First-principles data

## Os3Pt/Os(0001), 175 °C, 1000 Pa
VASP (RPBE) results
lowest exchange energy E$_{ex}$ with the second layer: 1.24 eV
energy barrier for O + H: 1.43 eV
OH + H activation energy (E$_{a}$): 0.99 eV
log₁₀ of the cleaning time t$_{clean}$ in s: 3.96